DD-r²SCAN run on InGaZnO4 in No. 10, Zn-on-In antisite defect, ordered cation arrangement, at the In site with 6 O nearest neighbours, mean distance 2.19 Å, net magnetization 1 μB in charge state 0 and 0 μB in charge state -1, metastable structure in charge state -1 (remark: such values missed their lab check) finished: vertical emission energy for recombination of a conduction band electron with the defect in charge state 0 = 1.73 eV, E_abs for electron photoemission to the conduction band from q = -1 (vertical) = 3.74 eV, classical (Franck-Condon) emission energy for radiative hole capture at charge -1 = 0.35 eV, vertical photoionization energy for hole emission from charge state 0 = 2.36 eV